DFT results

* AlTiV2O6 in #146: r2SCAN+U conduction-band density-of-states effective mass 9.6 m0, effective density of states in the conduction band at room temperature 7.4e+20 cm⁻³, E(next same-spin CB) − E(lowest CB) 0.39 eV, hole effective mass mh* 10 m0, density-of-states mass md* for holes 9.0 m0, NV (300 K) 6.7e+20 cm⁻³
* Na2SrAg2Sb2 in #166: HSE calculated band gap 0.4 eV
* PbEu3I8 in #156: r2SCAN+rVV10 V/N 43 Å³ per atom
* FeRu3Si2 in #123: r²SCAN imaginary part of the dielectric constant due to interband transitions at 0.5 eV 22, imaginary part of the dielectric constant due to interband transitions at 0.75 eV 15, imaginary part of the dielectric constant due to interband transitions at 1 eV 14, imaginary part of the dielectric constant due to interband transitions at 1.25 eV 15, imaginary part of the dielectric constant due to interband transitions at 1.5 eV 20, imaginary part of the dielectric constant due to interband transitions at 2 eV 20
* Ni4Pt5 in P1: r²SCAN heat of formation -0.1 eV atom⁻¹
* CoNi2 in #164: r²SCAN V/N 11 Å³ per atom
* Cs2N2F in #12: r2SCAN+rVV10 B0 22 GPa
* K2Ca3Si3O10 in #2: r2SCAN shifted to the HSE06 gap real part of the refractive index at 589 nm with the electric field 25° off the b axis 1.65, index of refraction at 589 nm for light polarized 26° from the c-axis 1.65, principal refractive index at 589 nm (30° from a) 1.66
* MnCo3Pt12 in #123: r²SCAN worst-axis ρ0λ 9.50 ×10⁻¹⁶ Ω m², transport spin polarisation 22 %
* Rb2PBr5 in #107: r2SCAN+rVV10 V/N 34 Å³ per atom
* Ag2BiGaS4 in #31: r²SCAN mh* along a 0.77 m0, hole eff. mass (b direction) 0.88 m0, mh* along c 1.8 m0
* Hf2Ru3Ga2 in #12: r²SCAN mean Bader atomic volume of hafnium 13.0 Å³, mean Bader atomic volume of ruthenium 19.4 Å³, mean Bader atomic volume of gallium 14.2 Å³